Ga₂In₂P₃As in Cc | optB88-vdW (remark: doubtful: it includes the strain energy of another functional's geometry) | E − E(Cmm2 ordering) 8.792 meV per atom
V2MoO8 in C2 | DFT-LDA (remark: doubtful: it includes the strain energy of another functional's geometry) | E − E(Cmm2 ordering) -0.516 meV per atom
In₂Ga₂PAs₃ in Cc, P1 site ordering, fraction of unlike pairs = 58% | HSE06 hybrid DFT | E − E(Cmm2 ordering) 5.548 meV per atom